{"compound": "CdSnTe2", "space_group": "No. 166", "method": "GGA-PBEsol", "energy of formation [eV per atom]": -0.28}